Simulation summary

## Ca2LaZn in I4/mmm
r2SCAN results
reflectivity at 450 nm: 56 %
reflectivity at 550 nm: 65 %
reflectivity at 633 nm: 65 %
reflectivity at 650 nm: 65 %

## TiV in P4/nmm
r2SCAN results
reflectivity at 450 nm: 47 %
reflectivity at 550 nm: 49 %
reflectivity at 633 nm: 48 %
reflectivity at 650 nm: 48 %

## MgTiPdIn in P4mm
r2SCAN results
reflectivity at 450 nm: 55 %
reflectivity at 550 nm: 52 %
reflectivity at 633 nm: 52 %
reflectivity at 650 nm: 53 %

## Sc3SnTe2 in C2/m
r2SCAN+rVV10 results
reflectivity at 450 nm: 37 %
reflectivity at 550 nm: 38 %
reflectivity at 633 nm: 42 %
reflectivity at 650 nm: 43 %

## La4AuBr5 in C2/m
r2SCAN+rVV10 results
reflectivity at 450 nm: 16 %
reflectivity at 550 nm: 15 %
reflectivity at 633 nm: 28 %
reflectivity at 650 nm: 29 %

## Ba2Pt4AuAs3 in P-4m2
r2SCAN results
reflectivity at 450 nm: 42 %
reflectivity at 550 nm: 51 %
reflectivity at 633 nm: 48 %
reflectivity at 650 nm: 46 %

## Ba2ThIrO6 in Fm-3m
r2SCAN results
reflectivity at 450 nm: 17 %
reflectivity at 550 nm: 16 %
reflectivity at 633 nm: 14 %
reflectivity at 650 nm: 13 %

## Zr4InGaN2 in P-6m2
r2SCAN results
reflectivity at 450 nm: 56 %
reflectivity at 550 nm: 55 %
reflectivity at 633 nm: 52 %
reflectivity at 650 nm: 52 %

## Pt6Ge2Si in P-62m
r2SCAN results
reflectivity at 450 nm: 54 %
reflectivity at 550 nm: 60 %
reflectivity at 633 nm: 56 %
reflectivity at 650 nm: 56 %

## Pd2Pt2Au3 in C2/m
r2SCAN results
reflectivity at 450 nm: 60 %
reflectivity at 550 nm: 65 %
reflectivity at 633 nm: 69 %
reflectivity at 650 nm: 70 %

## W2Mo3 in I4/mmm
r2SCAN results
reflectivity at 450 nm: 58 %
reflectivity at 550 nm: 56 %
reflectivity at 633 nm: 58 %
reflectivity at 650 nm: 58 %

## Cu3Sn in P6_3/mmc
r2SCAN results
reflectivity at 450 nm: 63 %
reflectivity at 550 nm: 64 %
reflectivity at 633 nm: 60 %
reflectivity at 650 nm: 58 %

## Ti3PtC in Imma
r2SCAN results
reflectivity at 450 nm: 46 %
reflectivity at 550 nm: 46 %
reflectivity at 633 nm: 47 %
reflectivity at 650 nm: 46 %

## NbPd14Sb in P4/mmm
r2SCAN results
reflectivity at 450 nm: 63 %
reflectivity at 550 nm: 67 %
reflectivity at 633 nm: 67 %
reflectivity at 650 nm: 67 %

## SnSb3 in Pmm2
r2SCAN+rVV10 results
reflectivity at 450 nm: 81 %
reflectivity at 550 nm: 80 %
reflectivity at 633 nm: 79 %
reflectivity at 650 nm: 79 %

## Ca6LaTe8 in Fm-3m
r2SCAN+rVV10 results
reflectivity at 450 nm: 28 %
reflectivity at 550 nm: 20 %
reflectivity at 633 nm: 17 %
reflectivity at 650 nm: 17 %

## LaY5Al4 in P4/mmm
r2SCAN results
reflectivity at 450 nm: 59 %
reflectivity at 550 nm: 61 %
reflectivity at 633 nm: 61 %
reflectivity at 650 nm: 61 %

## Sr3Cu2In3 in C2/m
r2SCAN results
reflectivity at 450 nm: 55 %
reflectivity at 550 nm: 61 %
reflectivity at 633 nm: 60 %
reflectivity at 650 nm: 61 %

## SrLaAgAu in Amm2
r2SCAN results
reflectivity at 450 nm: 47 %
reflectivity at 550 nm: 47 %
reflectivity at 633 nm: 59 %
reflectivity at 650 nm: 61 %

## Ti2Ni4Zn3 in C2/m
r2SCAN results
reflectivity at 450 nm: 53 %
reflectivity at 550 nm: 56 %
reflectivity at 633 nm: 54 %
reflectivity at 650 nm: 54 %

## Y2PtAg in Pmc2_1
r2SCAN results
reflectivity at 450 nm: 43 %
reflectivity at 550 nm: 47 %
reflectivity at 633 nm: 54 %
reflectivity at 650 nm: 55 %

## Ca2AuZn6 in P-3m1
r2SCAN results
reflectivity at 450 nm: 71 %
reflectivity at 550 nm: 76 %
reflectivity at 633 nm: 78 %
reflectivity at 650 nm: 78 %

## Ba3AgTe2O9 in P-3m1
r2SCAN results
reflectivity at 450 nm: 18 %
reflectivity at 550 nm: 14 %
reflectivity at 633 nm: 15 %
reflectivity at 650 nm: 14 %

## simple cubic tin
r2SCAN results
reflectivity at 450 nm: 92 %
reflectivity at 550 nm: 93 %
reflectivity at 633 nm: 94 %
reflectivity at 650 nm: 94 %